Simulation summary

Cd3Y3PtCu2 in P-62m, #189 / DFT-PBEsol / spectral reflectance at 589 nm: 57.56 % / refractive index at 589 nm: 2.300 / extinction coefficient κ (λ = 589 nm): 3.285 / refractive index at 193 nm: 1.065 / extinction coefficient κ (λ = 193 nm): 1.687
Mg2GeO4 in I41/amd, #141 / DFT (r2SCAN) / spectral reflectance at 589 nm: 8.029 % / refractive index at 589 nm: 1.791 / extinction coefficient κ (λ = 589 nm): 0.000 / refractive index at 193 nm: 1.997 [experimental value: Mg2GeO4 (spinel, Fd-3m): refractive index 1.768 (at 589 nm)]
HfTaAl4 in F-43m, #216, Zr_Hf center, 1 of 4 replaced / MS0 / spectral reflectance at 589 nm: 54.12 % / refractive index at 589 nm: 4.105 / extinction coefficient κ (λ = 589 nm): 3.119 / refractive index at 193 nm: 1.385 / extinction coefficient κ (λ = 193 nm): 2.709
NbV4Ru in Amm2, #38 / DFT-PBEsol / spectral reflectance at 589 nm: 59.18 % / refractive index at 589 nm: 3.210 / extinction coefficient κ (λ = 589 nm): 3.705 / refractive index at 193 nm: 0.908 / extinction coefficient κ (λ = 193 nm): 2.455
ScHf2B6 in P-31m, #162 / OFR2 / spectral reflectance at 589 nm: 43.66 % / refractive index at 589 nm: 3.889 / extinction coefficient κ (λ = 589 nm): 1.927 / refractive index at 193 nm: 1.978 / extinction coefficient κ (λ = 193 nm): 1.731
B2 PtAl in Pm-3m / LAK (remark: doubtful) / spectral reflectance at 589 nm: 52.62 % / refractive index at 589 nm: 1.572 / extinction coefficient κ (λ = 589 nm): 2.580 / refractive index at 193 nm: 2.219
Ag4TeS5 in I4/m, #87 / LAK / spectral reflectance at 589 nm: 20.29 % / refractive index at 589 nm: 1.959 / extinction coefficient κ (λ = 589 nm): 1.036 / refractive index at 193 nm: 1.385 / extinction coefficient κ (λ = 193 nm): 1.618
In3Sn3GaBi in Pmm2, #25 / DFT-PBEsol / spectral reflectance at 589 nm: 85.26 % / refractive index at 589 nm: 1.778 / extinction coefficient κ (λ = 589 nm): 6.366 / refractive index at 193 nm: 0.214 / extinction coefficient κ (λ = 193 nm): 1.949
Au6In in R-3, #148 / DFT (r2SCAN) / spectral reflectance at 589 nm: 71.29 % / refractive index at 589 nm: 0.993 / extinction coefficient κ (λ = 589 nm): 3.141 / refractive index at 193 nm: 1.673 / extinction coefficient κ (λ = 193 nm): 1.616
Ba4SnS5 in I4/m / TASK (remark: doubtful) / spectral reflectance at 589 nm: 19.04 % / extinction coefficient κ (λ = 589 nm): 0.002
Ta3Os in P4/mmm, #123 / DFT (r2SCAN) / spectral reflectance at 589 nm: 52.37 % / refractive index at 589 nm: 3.424 / extinction coefficient κ (λ = 589 nm): 3.030 / refractive index at 193 nm: 1.850 / extinction coefficient κ (λ = 193 nm): 3.155
benitoite-type BaSi4O9, In_Si center (6-fold site), 1 of 8 replaced / TASK / spectral reflectance at 589 nm: 2.816 % / refractive index at 589 nm: 1.396 / extinction coefficient κ (λ = 589 nm): 0.070 / refractive index at 193 nm: 1.630 / extinction coefficient κ (λ = 193 nm): 0.001
ZrTi2Fe2Cu in I4mm, #107 / DFT (LDA) / spectral reflectance at 589 nm: 56.12 % / refractive index at 589 nm: 3.774 / extinction coefficient κ (λ = 589 nm): 3.407 / refractive index at 193 nm: 0.926 / extinction coefficient κ (λ = 193 nm): 2.314
IrAsSe in P213, #198 / HSE06+BSE / spectral reflectance at 589 nm: 40.26 % / refractive index at 589 nm: 4.472
Ni4Hg3Ge in Fmmm / DFT-PBEsol / spectral reflectance at 589 nm: 47.84 % / refractive index at 589 nm: 2.510 / extinction coefficient κ (λ = 589 nm): 2.632 / refractive index at 193 nm: 1.130 / extinction coefficient κ (λ = 193 nm): 2.218
In2Ga2ZnCuO8 in Pm, #6 / DFT-PBEsol / spectral reflectance at 589 nm: 14.94 % / refractive index at 589 nm: 2.230 / extinction coefficient κ (λ = 589 nm): 0.230 / refractive index at 193 nm: 2.118 / extinction coefficient κ (λ = 193 nm): 0.641